First-principles data

When MoI4(ads) on Si-terminated t-MoSi2(112) (I precoverage = 5.6 nm⁻²) (in-plane cell area 1.24 nm²) is calculated with rev-vdW-DF2 (remark: the surface itself rearranges; an adsorbed state may be short-lived; the search may have missed a lower arrangement of the layer), the longest Mo-I bond length in the adsorbate is 2.58 angstrom.